Simulation summary

At the HSE06 level, a hafnium–hafnium defect pair (Hf<sub>Al</sub>–Hf<sub>Al</sub>) in w-AlN (charge -1, spin 1/2, about Cs symmetry, nucleus: Al with 4 N at 1.85 to 1.91 Å, 3.34 Å from the atom with the most spin, mean of 2 alike) (remark: the isotropic part lacks core polarization) shows a smallest-magnitude principal component of A(²⁷Al) of 3.71 MHz, an intermediate-magnitude principal value of the ²⁷Al hyperfine tensor of 4.28 MHz and a largest-magnitude principal component of A(²⁷Al) of 4.87 MHz.